Computed values

With HSE06 on r2SCAN geometries, we obtain for an O atom (bonded to 3 In and 1 Zn; 3.03 Å from the defect) at an O vacancy holding one H (charge -1; as H on metal; the missing O was bonded to 3 In; nearest metals In at 2.0 Å, In at 2.2 Å, In at 2.3 Å, Ga at 3.2 Å and Zn at 3.6 Å) in amorphous InGaZnO4 with a low mass density of 4.75 g cm⁻³ (remark: such values missed their lab check; a learned potential made the glass; it may ionize in a larger cell; metals trap two of the electrons, and in HSE06 such forms are almost never as stable as charge +1) a NQCC C_Q for ¹⁷O of 2.43 MHz.